Calculated properties

| formula | space group | theory | atomic volume [A^3/atom] |
|---|---|---|---|
| Sn₂InCo₄Sb | I4/mmm | MACE-MPA-0 (machine-learned potential) | 17.7 |